The band of the rock of CH3 bonded to N (mixed with the rock of CH3 bonded to C; the higher in wavenumber of 2 such; 3 modes per cell) at the reacting site before the step O-H* + O-Hf(NEtMe)3* → (O)2Hf(NEtMe)2* + HNEtMe (earlier: Hf(NEtMe)4 binds at O-H and loses NEtMe as HNEtMe) on a-SiO2 (4.1 OH/nm²) (1.5 nm² per periodic cell) was studied in r2SCAN+rVV10 (remark: such values missed their lab check in r2SCAN+rVV10; one small patch, and a learned potential made the glass), where its lowest harmonic frequency in the band equals 1224 cm-1, its highest harmonic normal-mode frequency within the band equals 1251 cm-1, its ν̃_harm (E ⊥ surface) equals 1235 cm-1 and its harmonic wavenumber for an electric field parallel to the surface equals 1241 cm-1.